Computed values

AbBcA BaCcB-stacked bilayer In2Te3 (α-In2Se3 structure) with the tetrahedral sides facing outward (stacking listed bottom to top, anions in uppercase) was studied in LDA (remark: not checked against measurements; a layer's own planes slip at some shifts, so it may keep its form only by symmetry), where its energy of the valence band top measured from the vacuum level above equals -4.559 eV and its CBM vs. vacuum (top surface) equals -4.189 eV.
adsorbed AlH(CH3) on Al-terminated RuAl(100) carrying 13.0 pre-adsorbed F per nm² (slab cell with a surface area of 1.07 nm²) was studied in r2SCAN+rVV10//rev-vdW-DF2 (remark: the same calculation in rev-vdW-DF2 missed its lab check on clean surfaces; a bond is so stretched that an adsorbate may be little more than its pieces; the layer rearranges into a higher form than its reference, and a lower one may exist; it binds differently on the clean surface), where its coverage-induced change in adsorption energy from the clean surface (positive if weaker) equals -3.39 eV.
Within ωB97M-V/SMD//B3LYP-D4 with no outer waters, the aqueous conversion of [TeO(H2PO4)2(OH)3]⁻ (octahedral, singlet, ligand bound by 2 phosphoryl O, protonated at phosphoryl O ×4) to [Te(HPO4)(H2PO4)(OH)4]⁻ (octahedral, singlet, ligand bound by 2 phosphoryl O, protonated at phosphoryl O ×3) (balanced by liquid water; ligand, in any protonation state: phosphate) (remark: not checked against measurements) is found to have a standard Gibbs free energy change at 25 °C of 3.3 kJ mol⁻¹.
The ligand transfer F* + Ga(NMe2)3 → NMe2* + GaF(NMe2)2, which hands NMe2 to a top Si atom (originally bonded to 3 N and 1 F) on β-Si3N4(0001) with 6.0 F and 6.0 NH per nm² (1.50 nm² cell) was studied in ωB97M-V//r2SCAN+rVV10 (remark: r2SCAN+rVV10 missed its lab check on barriers), where its activation energy from the adsorbed state equals 1.01 eV, its apparent activation barrier relative to the separated reactants equals 0.25 eV, its reverse barrier from an intermediate equals 0.72 eV and its overall barrier including desorption (largest rise from any state to a later one) equals 1.01 eV.
Within rev-vdW-DF2, SiH3CH3* → SiH2CH3* + H* on Si-terminated CoSi2(111) with 4.0 Cp nm⁻² preadsorbed (slab cell with a surface area of 1.49 nm²) (remark: the layer has a lower arrangement that the search missed; the barrier may be too high, as the path starts above the reactants' lowest state; the saddle is mainly another motion than the bond's breaking) is found to have a Si–H distance in the transition state, breaking bond of 1.58 Å, a magnitude of the TS imaginary frequency with the slab atoms held fixed of 12 cm^-1, a q_Bader(ads) at the TS of 0.04 e and a ZPE correction to Ea,fwd of -0.02 eV.
Within r2SCAN+rVV10//rev-vdW-DF2, BH3(ads) on I-precovered Mo(110) with an I areal density of 6.2 × 10^14 cm⁻² (slab cell with a surface area of 1.12 nm²) (remark: the same calculation in rev-vdW-DF2 missed its lab check on clean surfaces) is found to have an adsorption energy E_ads (negative = bound) of -2.11 eV and a coverage-induced change in adsorption energy from the clean surface (positive if weaker) of 1.07 eV.
Within r2SCAN+rVV10, a rearranged form of fluorinated α-Al2O3(1-102), with terminal F and bridging F, after adsorbing 6.6 HF per nm² (1.22 nm² cell) (remark: a rebuilt layer, which a real surface needn't reach) is found to have a mean Bader charge of lifted surface Al bonded to 2 F from the added atoms, before modification of 2.62 e, an average Bader charge after modification on lifted surface Al bonded to 2 added F of 2.64 e, a mean length of the intact back bonds to F, O before the modification (lifted surface Al bonded to 2 F of the added atoms) of 1.818 Å and a mean length of the intact back bonds to F, O after the modification (lifted surface Al bonded to 2 F of the added atoms) of 1.819 Å.
The reaction Si3H8(g) → Si3H7* + H* (dissociative adsorption) at neighbouring atoms of two dimers in one row (bare Si and bare Si) on Si(001)-(2×1) with all other surface sites capped by H (in-plane supercell area 2.36 nm²) was studied in rev-vdW-DF2//r2SCAN+rVV10 (remark: not checked against measurements), where its energy of adsorption before reaction, with negative values for bound states equals -0.77 eV and its energy of reaction, from isolated reactants to product equals -2.67 eV.
Within r²SCAN, an Ru atom dissolved interstitially in amorphous GeO2 (q = +1 e, averaged over the simulation cells) (remark: a learned potential made the glass; an electronic state is unsure) is found to have a QTAIM charge of Ru at the transition state of migration of 1.05 e, a net spin moment at the migration saddle point of 2 Bohr magnetons, a distance between Ru and the closest neighboring atom in the activated state of migration of 1.88 Å and a strain energy of the glass at the transition state of migration of 6.38 eV.
the gas-phase ion-pair formation e⁻ + CrO2(OiPr)2 → CrO(OiPr)2⁺ + O⁻ + e⁻ was studied in r2SCAN-D4//ωB97X-D3(BJ) (remark: not checked against measurements; the double hybrid and the other functionals disagree), where its thermodynamic threshold energy at 0 K equals 11.33 eV.
Within r2SCAN+rVV10, the band of the bend of OH bonded to two Hf (mixed with the bend of SiH bonded to Hf and two O; the 2nd highest in wavenumber of 4 such; one mode per cell) at the reacting site after the step O-H* + SiH3(NSi2H6) → O-SiH3* + disilazane on OH-covered monoclinic HfO2(-111) (2.3 terminal OH nm⁻², 2.3 bridging OH nm⁻²) (1.3 nm² per periodic cell) (remark: such values missed their lab check in r2SCAN+rVV10; the product may have lower forms) is found to have a harmonic vibrational frequency of 915 cm^-1 and an ω_harm (D in place of H) of 670 cm^-1.
Al migration along the coincidence-lattice interface of Cu(111) with Si-terminated 3C-SiC(111) (13:9 surface unit cells, twist angle 13.9°, in-plane strain in SiC of -1.4% and -1.4%) was studied in r²SCAN (remark: this method missed its lab check; an idealized interface), where its energy difference between substitutional Al and the most stable state of Al there equals 0.00 eV and its energy of the Al–vacancy pair on the Cu lattice sites above the Al ground-state configuration there equals 0.89 eV.